Computed values

When S₂Br₂ [No. 41] is calculated with r²SCAN+D4, the formation energy from the elements is -0.05 eV/atom.
When RbCuHgS₂ [No. 119] is calculated with r²SCAN+rVV10, the theoretical density is 6.02 g/cm3, the decomposition energy ΔE_d (compound minus competing phases) is 119 meV/atom and the atomisation energy per atom is 2.93 eV/atom.
When NaMnVO₄ [No. 9] is calculated with r²SCAN+U, the calculated smallest valence-to-conduction band separation at the same k-point is 2.60 eV.
We ran r²SCAN+rVV10 on RbMn₂AlO₆ [No. 10] and found that its volume per atom is 13.9 Å³/atom.
When CuMo₂O₇ [No. 15] is calculated with r2SCAN, the formation energy from the elements is -1.81 eV/atom.
We ran r²SCAN+rVV10 on CrI₂ [No. 71] and found that its formation energy from the elements is -0.49 eV/atom. In the lab, CrI2 (phase not stated) shows a formation enthalpy of -158.3 kJ/mol, or -0.5469 eV/atom (298 K).
We ran r²SCAN+rVV10 on AcSn₂Br₇ [No. 6] and found that its volume per atom is 31.6 Å³/atom.
We ran r2SCAN on Sr2NiN2 [I4/mmm] and found that its magnetization M is 0.00 μB/atom.